Crystal  Space group  Method  Remark  Energy relative to the composition-weighted average of MgAgSe2O6 and MgAgS2O6 in their C2/m forms [meV atom⁻¹]
MgAgSeSO6  Cm, monoclinic  SevenNet-l3i5 (machine-learned potential)  doubtful: the cell and its end members may not have kept one structure  24.23